| Formula | Space group | Case | Functional | Remark | Calculated band gap [eV] | experimental value |
|---|---|---|---|---|---|---|
| B8 magnesium telluride | - | +1.5% biaxial strain in the (0001) plane | TPSSh | - | 1.47 | unstrained MgTe (phase not stated): band gap 3.5 eV (approximate) |
| GaInCdSe₂Te₂ | C2 | +2.4% uniaxial strain along [001], other dimensions held | HSE06 hybrid DFT | - | 1.72 | - |
| Ba2AgAuO4 | C2/m | +2.25% shear strain between [100] and [001] | DFT (PBEsol) | - | 0.59 | - |
| MgGeAs2 | I-42d | on the lattice of MgSiAs2 | DFT (PBEsol) | - | 0.92 | - |
| IrKTe₂ | P3̄m1 | - | HSE06 hybrid DFT | - | 1.55 | - |
| PbBaTe₂ | R3̄m | on the lattice of BaCaTe2 | B3PW91 | - | 2.63 | - |
| NiPdGe | P4/nmm | -0.5% uniaxial strain along [001] | HSE06 hybrid DFT | - | 0.00 | - |
| Tl₃VO₄ (thallium(I) orthovanadate) | Imm2 | +1.5% uniaxial strain along [100], other dimensions held | evGW@r²SCAN | doubtful: the step to a band edge, which was taken from another method's bands, may not hold here | 3.94 | - |
| Zn₃CdSTe₃ | Amm2 | - | evGW0@r²SCAN | - | 1.89 | - |
| MoHfZr | I4mm | on the lattice of ZrNbMo | DFT (PBEsol) | - | 0.00 | - |
| AlIn3Sb4 | P-43m | - | LAK | - | 0.35 | - |
| Na₂KP | Fm3̄m | - | DFT-LDA | - | 0.82 | - |
| YAuIn | P-62m | - | r2SCAN meta-GGA | - | 0.00 | - |
| ZnHgBeTe₃ | Imm2 | - | DFT (PBEsol) | - | 0.83 | - |
| chalcopyrite cadmium germanium phosphide | - | - | HSE06 hybrid DFT | - | 1.71 | band gap 1.72 eV (chalcopyrite, 298 K, direct) |
| Ga4TeSe2S | Pm | - | EV93 | - | 1.32 | - |